{"compound": "gaseous SeCl3⁺", "system": "singlet, cation of: selenium trichloride", "method": "ωB97X-D3(BJ)", "Se-Cl distance (center to ligand) [Å]": 2.088, "Cl-Se-Cl angle [degrees]": 101}
{"compound": "gaseous SeCl(NCO)⁺", "system": "doublet, cation of: chloro(isocyanato)selenium", "method": "ωB97X-D3(BJ)", "Se-Cl distance [Å]": 2.080, "Se-N distance [Å]": 1.735, "Cl-Se-N angle [degrees]": 105}